PBEsol predicts that the (100) surface of CdZnSSe (Pmn21) (6.1 Å film) has a surface energy per unit area of 0.40 J/m2. r2SCAN predicts that KBiTe2 (11-20) (R-3m, #166) (6.8 Å film) has a surface energy per unit area of 0.44 J/m2. HSE06 gives SrYSe2F (100) (P4/nmm, #129) (4.1 Å film) (remark: doubtful: it includes the strain energy of another functional's geometry) a surface energy per unit area of 0.48 J/m2. PET-OMat-S (machine-learned potential) gives Bi2AsTe (10-10) (R-3m, #166) (6.5 Å film) a surface energy per unit area of 0.33 J/m2. r2SCAN gives Ba2Au6AgZn (010) (C2/m, #12) (6.9 Å film) a surface energy per unit area of 0.60 J/m2. r2SCAN predicts that LaBrI2 (001) (P21/m, #11) (7.5 Å film) has a surface energy per unit area of 0.05 J/m2. HSE06 predicts that KLiTlSb (11-20) (R3m, #160) (7.1 Å film) has a surface energy per unit area of 0.33 J/m2. HSEsol predicts that YbNiGa (001) (Pnma, #62) (3.7 Å film) (remark: doubtful: it includes the strain energy of another functional's geometry) has a surface energy per unit area of 1.04 J/m2. r2SCAN predicts that In3Ga2P4Sb (010) (Cm, #8) (4.1 Å film) has a surface energy per unit area of 0.55 J/m2. r2SCAN predicts that ZrTi2V2N5 (110) (I4/mmm, #139) (8.5 Å film) has a surface energy per unit area of 1.21 J/m2. PBEsol gives BaNi3Ga2 (001) (P-1, #2) (13.9 Å film) a surface energy per unit area of 0.81 J/m2. r2SCAN predicts that the (001) surface of NaCdAs (Pnma) (8.0 Å film) has a surface energy per unit area of 0.50 J/m2. EAM (force field) gives Fe2Pd6Ag (100) (C2/m, #12) (8.1 Å film) a surface energy per unit area of 1.82 J/m2. r2SCAN predicts that the (101) surface of Sn4SbAs2 (I-42m) (15.7 Å film) has a surface energy per unit area of 0.45 J/m2. r2SCAN gives MnNi2 (001) (I41/amd, #141) (16.2 Å film) (remark: doubtful: it includes the strain energy of another functional's geometry) a surface energy per unit area of 2.08 J/m2. rVV10 predicts that Mg2B (11-20) (P-3m1, #164) (6.3 Å film) (remark: doubtful: it includes the strain energy of another functional's geometry) has a surface energy per unit area of 1.17 J/m2. PBEsol predicts that the (010) surface of PbSnS2 (C2/m) (6.2 Å film) has a surface energy per unit area of 0.53 J/m2. HSE06 gives FeCo2 (001) (C2/m, #12) (11.9 Å film) (remark: doubtful: it includes the strain energy of another functional's geometry) a surface energy per unit area of 2.67 J/m2. SevenNet-0 (machine-learned potential) gives RuCoGaGe (110) (F-43m, #216) (8.3 Å film) a surface energy per unit area of 1.01 J/m2. r2SCAN gives V3Mo2 (11-20) (R-3m, #166) (8.5 Å film) a surface energy per unit area of 2.86 J/m2. PBEsol gives the (110) surface of Fe5CoNi4 (P4/mmm) (7.0 Å film) a surface energy per unit area of 2.81 J/m2. vdW-DF-C09 gives RbAgO2 (100) (C2/c, #15) (9.8 Å film) (remark: doubtful: it includes the strain energy of another functional's geometry) a surface energy per unit area of 0.58 J/m2. EAM (force field) gives Pd5Au4Ag2 (100) (P-1, #2) (4.8 Å film) a surface energy per unit area of 1.50 J/m2. r2SCAN predicts that the (11-20) surface of Fe2CoNi3 (P-3m1) (7.4 Å film) has a surface energy per unit area of 2.36 J/m2. PBEsol gives LiCl2 (100) (P-1, #2) (7.0 Å film) a surface energy per unit area of 0.08 J/m2. PBEsol gives Ni5Ga6 (001) (Immm, #71) (5.9 Å film) a surface energy per unit area of 1.37 J/m2. r2SCAN predicts that AuAg (001) (Imma, #74) (16.2 Å film) has a surface energy per unit area of 1.05 J/m2. HSE06 gives MgZrSb (001) (I4/mmm, #139) (14.7 Å film) (remark: doubtful: it includes the strain energy of another functional's geometry) a surface energy per unit area of 0.55 J/m2. LDA predicts that MnSnSb2O8 (010) (Cmmm, #65) (6.8 Å film) (remark: not the ground state; doubtful: it includes the strain energy of another functional's geometry) has a surface energy per unit area of 0.72 J/m2. r2SCAN gives cesium auride oxide (10-10) (P63/mmc, #194) (13.4 Å film) a surface energy per unit area of 0.10 J/m2. PBEsol predicts that CoNi2Zn (11-20) (R-3m, #166) (3.8 Å film) has a surface energy per unit area of 2.28 J/m2. r2SCAN predicts that NbV4Mn5 (101) (P4/mmm, #123) (8.5 Å film) has a surface energy per unit area of 3.58 J/m2.